1. ordered Sn<sub>0.25</sub>Si<sub>0.75</sub>O<sub>2</sub> [#71]: mBJ electron effective mass 0.39 electron masses
2. ordered Sn<sub>0.5</sub>Si<sub>0.5</sub>O<sub>2</sub> [#71]: LDA electron effective mass 0.26 electron masses
3. Pb<sub>3</sub>MgI<sub>8</sub> [#10], sheet, 1-layer: PBEsol+D3 electron effective mass 0.28 electron masses
4. H2NiO2 [P-3m1], sheet, 1 layer: LDA electron effective mass 2.04 electron masses
5. ordered Mg<sub>0.5</sub>Zn<sub>0.5</sub>I<sub>2</sub> [#10], sheet, 1-layer: rev-vdW-DF2 electron effective mass 0.39 electron masses
6. ordered Al<sub>0.75</sub>Ga<sub>0.25</sub>Te<sub>0.25</sub>Se<sub>0.25</sub>S<sub>0.5</sub> [#1]: LDA electron effective mass 0.42 electron masses
7. ε-molybdic anhydride: PBEsol (remark: doubtful) electron effective mass 0.83 electron masses
8. Bi4S5Te [C2/m]: PBE+D3 electron effective mass 0.19 electron masses
9. AlInGa2S6 [R3]: PW91 electron effective mass 0.09 electron masses
10. alpha-Si3N4 [P31c]: LDA electron effective mass 0.70 electron masses; vs experiment: Si3N4 (amorphous): electron mass 0.5 m_e (film, approximate value)
11. SnBiSbTe4 [R3m]: r²SCAN electron effective mass 0.15 electron masses
12. Sb2OS2 [C2/m], sheet, 2 layers: rev-vdW-DF2 electron effective mass 1.14 electron masses
13. tin(II) oxide [#31], sheet, number of layers: 2: SCAN electron effective mass 0.44 electron masses
14. GaAl<sub>2</sub>Li<sub>3</sub>S<sub>6</sub> [#5]: r2SCAN+D3(BJ)-ATM electron effective mass 0.29 electron masses
15. ordered LiTa<sub>0.5</sub>Nb<sub>0.5</sub>O<sub>3</sub> [#5]: r²SCAN electron effective mass 1.74 electron masses
16. Sn<sub>2</sub>ZrGeO<sub>8</sub> [#82]: PBEsol electron effective mass 0.28 electron masses